DFT results

formula & symmetry & case & functional & result \\
\hline
rock-salt ScBi & Fm-3m & (001) surface, 9.0 Å film & PBE & work function φ 3.99 eV \\
In$_{6}$AsP$_{2}$Sb$_{3}$ & P31m & (10$\bar{1}$0)-oriented surface, 6.7-Å-thick slab & PBE & E$_{vac}$ − E$_{CBM}$ 4.24 eV \\